formula, symmetry, case, measured, functional, result
Th₃Te₄, Cmmm, -, -, r²SCAN, D_calc 8.17 g/cc; formation energy with respect to competing phases 30 meV per atom; cohesive energy Ec 5.16 eV atom⁻¹; total DOS at the Fermi energy 0.67 per eV per atom
CaPbTe2, R-3m, -, -, r²SCAN+rVV10, ΔHf -1.18 eV atom⁻¹
NaO3, Imm2, -, -, r²SCAN, min ω_opt(Γ) 145 cm^-1
Nb₂BS, P6₃/mmc, -, -, "r²SCAN, from the Fermi surface", direction-averaged plasma frequency 5.01 eV
Ti4TaC4, I4/m, -, -, r²SCAN+rVV10, D_calc 6.82 g/cc; formation energy with respect to competing phases 56 meV per atom; cohesive energy Ec 7.46 eV atom⁻¹; total DOS at the Fermi energy 0.42 per eV per atom
Li₂MgTiO₄, I4̄m2, -, -, HSE06, volume per atom 8.8 Å3/atom
(100)-oriented Ba₄In₂O₇ surface, P2₁/c, -, -, r²SCAN, VBM depth below vacuum 4.90 eV
ZrTiC, Imma, -, -, isotropic Eliashberg theory in r²SCAN, "Tc (iso. Eliashberg, r2SCAN) 0.0 K"
Sr3Rh2, R-3, start: r²SCAN, -, G0W0@r²SCAN, τe at 2 eV (G₀W₀) 4.0 fs; mean free path for inelastic scattering of 2 eV electrons at the G0W0 level 0.8 nm; G0W0 hole lifetime at 2 eV 1.9 fs; hot-hole inelastic mean free path λh at 2 eV from one-shot GW 0.1 nm; mean free path for inelastic scattering of 5 eV electrons at the G0W0 level 0.3 nm
Mg6Ge2Si, Immm, -, -, r²SCAN, "a-axis lattice thermal conductivity at 300 K (r2SCAN, phonon BTE) 7.11 W/(m·K); b-axis κl at T = 300 K obtained by solving the BTE with the r²SCAN functional 6.82 W/(m·K); c-axis κ_lat at 300 K from first-principles Boltzmann transport (r²SCAN) 6.04 W/(m·K); phonon mean free path at which the normalized cumulative κL reaches 0.5 (BTE with r2SCAN, T = 300 K) 27.6 nm; directionally averaged lattice thermal conductivity κl at 300 K for a monoisotopic composition (Peierls–Boltzmann equation, r2SCAN) 6.97 W/(m·K); τ_4ph⁻¹/τ_tot⁻¹ for heat-carrying modes (r2SCAN-BTE, T = 300 K) 5.5 %"
Ti₆Ge₃As₂, Ibam, -, -, r²SCAN, volume per atom 15.7 Å3/atom
Ca₃ZnS₄, P4̄3m, -, -, r²SCAN, "a-axis lattice thermal conductivity at 300 K (r2SCAN, phonon BTE) 5.53 W/(m·K); b-axis κl at T = 300 K obtained by solving the BTE with the r²SCAN functional 5.53 W/(m·K); c-axis κ_lat at 300 K from first-principles Boltzmann transport (r²SCAN) 5.53 W/(m·K); phonon mean free path at which the normalized cumulative κL reaches 0.5 (BTE with r2SCAN, T = 300 K) 19.1 nm; directionally averaged lattice thermal conductivity κl at 300 K for a monoisotopic composition (Peierls–Boltzmann equation, r2SCAN) 5.60 W/(m·K); τ_4ph⁻¹/τ_tot⁻¹ for heat-carrying modes (r2SCAN-BTE, T = 300 K) 9.0 %"
(022̄1)-oriented NdBiAl₂O₆ surface, R3, -, -, r²SCAN+rVV10, surface energy per unit area 1.64 J m-2
Ca6TiO8, Fm-3m, temperature: 300, -, GGA-PBEsol, "κL in the highest-conductivity direction (BTE, PBEsol, 300 K) 7.13 W/(m·K); average lattice thermal conductivity of the isotopically pure crystal at 300 K (BTE, PBEsol) 7.19 W/(m·K); four-phonon scattering fraction for heat-carrying phonons at 300 K (BTE, PBEsol) 4.4 %; PBEsol BTE phonon MFP at 50% thermal conductivity accumulation at 300 K 54.7 nm; phonon thermal conductivity in the a direction at 300 K from the BTE with PBEsol force constants 7.13 W/(m·K); κph,b (300 K, PBEsol BTE) 7.13 W/(m·K)"
Zr₂S, Pnnm, -, -, r²SCAN, a* minus b* in the CIE L*a*b* colour space -2.8
olivine-type beryllium aluminium oxide, -, -, static permittivity = 8.93 (chrysoberyl), r²SCAN, low-frequency dielectric constant 8.8
Sc₄GeTe₃, R3̄m, -, -, r²SCAN+rVV10, ΔHf -1.26 eV atom⁻¹
Rh₃ZnAl₂, P4/mmm, -, -, r²SCAN, root-mean-square Fermi speed ⟨v_F²⟩^(1/2) 7.74 10⁵ m/s; plasma frequency ωp along a 5.30 eV; plasma frequency ωp along b 5.30 eV; c-axis plasma frequency 4.30 eV
AgGa3As2Se2, P-4m2, -, -, HSE06, "minimum direct CB1–CB2 splitting near the CBM (HSE06, up to 5 eV) 1.02 eV"
ordered Mg₀.₅Zn₀.₅Se₀.₅S₀.₅, P3m1, -, -, HSE06, theoretical band gap Eg 3.09 eV
ordered CuInSe₀.₅S₁.₅, C2, -, -, r²SCAN, net magnetic moment μ 0.00 Bohr magnetons per atom
HfW3N4, Pm-3m, -, -, "r²SCAN, from the optical spectrum", "ωp,intra 7.54 eV"
Fe3Pt4Cu, P4/mmm, -, -, r²SCAN, ΔHf -0.32 eV atom⁻¹
Ba₃Fe₂TeO₉, P6₃mc, -, -, Boltzmann equation in r²SCAN+U, off-diagonal share of the phonon thermal conductivity at 300 K in an r2SCAN+U BTE calculation 15.37 %; average frequency-normalised phonon broadening at 300 K from r2SCAN+U Boltzmann transport calculations 2.36 %